Computed values

1. BrCdSb (space group Cmcm): rev-vdW-DF2 energy barrier for interlayer sliding 6.80 meV Å⁻², interlayer slip barrier (harder-to-shear interface if there are two) 6.80 meV Å⁻²
2. Dy4Sb3Se (space group Cmmm): DFT (r2SCAN) (remark: 4f moments left out) net spin moment 0.00 μ_B/atom
3. 2H-copper scandium oxide: DD-RSH-CAM with spin-orbit coupling calculated band gap 4.67 eV [experimental value: CuScO2 (phase not stated): band gap 3.5 eV]
4. discandium carbide (Sc<sub>2</sub>C) (space group P-3m1), dilute-limit Ti incorporation: DFT (r2SCAN) ΔH<sub>sol</sub>(Ti on Sc site) -0.32 eV, ΔH<sub>sol</sub>(Ti on Sc site) at saturation 0.35 eV, change in supercell volume on replacing one scandium atom with titanium -6.6 Å3, Ti_Sc–vacancy binding energy -0.33 eV